Computed values

Task: estimate the r²SCAN result for Cu3 O2(11-20) surface in R-3m.
Answer: adsorption energy of H by r2SCAN -0.72 eV

Q: What does r²SCAN-L give for K1 Li1 O21 Si10 in P2/c (element: Si)?
A: The mean shielding of ²⁹Si is 422 ppm and the spread of ²⁹Si's shielding between its sites is 11 ppm.

Q: What does HSE give for Al2 As1 Cu1 Se2 in I-4m2?
A: The volume is 22.3 Å³ per atom.

Q: What does r²SCAN+rVV10 give for Bi2 Cs4 O5(01-1) surface in P-1?
A: The ionization potential is 3.33 eV.

Q: What does r²SCAN+U give for B2 Mn1 O6 Zr1(0001) surface in R-3 (alternate slab termination) (remark: may be polar)?
A: The surface energy is 2.08 J/m².

Task: estimate the r²SCAN result for Cu1 Gd3 O6 in P-1.
Answer: bulk modulus 138 GPa

Q: What does r²SCAN give for Hf27CuC26 in Fm-3m (no spin)?
A: The volume is 12.7 Å³ per atom.

Task: estimate the r²SCAN result for Al1 Te2 Zr1(10-12) surface in P-3m1.
Answer: work function 4.21 eV

Q: What does r²SCAN give for ScHf in P-6m2?
A: The density is 8.02 g/cm³, the energy above competing phases is 43 meV/atom, the cohesive energy is 5.18 eV/atom and the states at Fermi level is 1.36 per eV per atom.

Task: estimate the PBE0 result for O8 Si3 Sr2 in P2₁/c.
Answer: formation energy -3.06 eV per atom

Task: estimate the RPBE result for AgCuCdInS4 in I-4 (slab: large).
Answer: adsorption energy of COOH by RPBE -0.97 eV and adsorption energy of HCOO by RPBE -0.07 eV

Q: What does HSE give for Ag1 Na1 Rb1 Sb1 Se4 in I-4?
A: The computed band gap is 1.71 eV.

Task: estimate the band alignment (HSE06, as a correction to r²SCAN) result for the (201) surface of YHfTaO6 in P212121 (against: GaAs) (remark: about 0.6 eV less on a face of like energy).
Answer: limiting barrier from GaAs by HSE06 at the most stable face 2.13 eV

Q: What does r²SCAN+U give for Ni1 O3 Pt1(001) surface in P2₁/c (on: cation) (remark: with the H2O split)?
A: The adsorption energy of H2O on a metal or metalloid ion is -1.83 eV and the adsorption energy of H2O on a metal or metalloid ion less that of NH3 is 0.45 eV.

Task: estimate the r²SCAN result for LuBiO2 in R-3m.
Answer: shear modulus 46 GPa and Young's modulus 122 GPa

Q: What does PBE0 give for Dy1 K2 O6 Re1 in Fm-3m?
A: The volume is 14.0 Å³ per atom.